Task: estimate the RPBE-D3//r2SCAN+rVV10 result for AsMe3 adsorbed on α-cristobalite SiO2(101) with 4.9 single silanols per nm² (molecular adsorption, coverage 0.61 nm⁻²) (remark: the same calculation in r2SCAN+rVV10 missed its lab check).
Answer: adsorption energy (negative if bound) -0.52 eV

Q: What does RPA+rSE@PBEsol//r2SCAN+rVV10 give for Hf(NMe2)4 adsorbed on β-Si3N4(0001) with 6.0 NH2 and 6.0 NH per nm² (molecular adsorption, coverage 0.67 nm⁻²) (remark: not checked against measurements)?
A: The adsorption energy (negative if bound) is -0.83 eV.

Q: What does ωB97M-V//r2SCAN+rVV10 give for AlMe2Cl adsorbed on GaAs(100)-(2×2), ending in As-S pairs (molecular adsorption, coverage 0.78 nm⁻²) (remark: not checked against measurements; counts from the monomer, though the vapour can be largely dimers)?
A: The adsorption energy (negative if bound) is -1.34 eV.

Task: estimate the optB88-vdW//rev-vdW-DF2 result for the Al(C2H5)3/Al3Sc(111) adsorption system (Al/Sc-terminated, 16.4 Al/nm² preadsorbed) (simulation cell of 1.16 nm² in the surface plane) (remark: the same calculation in rev-vdW-DF2 missed its lab check on clean surfaces; the surface itself rearranges; an adsorbed state may be short-lived).
Answer: adsorption energy (negative if bound) -1.59 eV and change in adsorption energy from the clean surface (positive if weaker) -0.10 eV